First-principles data

Ta3W2Mo3 [Immm]; BEEF-vdW (remark: doubtful: it includes the strain energy of another functional's geometry); enthalpy of formation: -0.16 eV per atom
Ti2NbRu3 [P4/mmm]; r2SCAN+SOC (remark: doubtful: it includes the strain energy of another functional's geometry); enthalpy of formation: -0.65 eV per atom
TiCdTeO6 [P312, #149]; OFR2 (remark: doubtful: it includes the strain energy of another functional's geometry); enthalpy of formation: -1.81 eV per atom
CaMgSc2Zn4 [R-3m]; PBEsol; enthalpy of formation: -0.24 eV per atom
ZnAl2Ga2RuSc3 [Amm2, #38]; PET-MAD-S 1.6 (machine-learned potential); enthalpy of formation: -0.67 eV per atom
SnAgScS3 [Cmcm, #63]; MACE-MPA-0 (machine-learned potential); enthalpy of formation: -0.93 eV per atom
Hf3PdNiCuAl3 [P-6]; BEEF-vdW; enthalpy of formation: -0.56 eV per atom
Ni3Co2Fe3 [P3m1, #156]; PET-OMat-S (machine-learned potential); enthalpy of formation: 0.02 eV per atom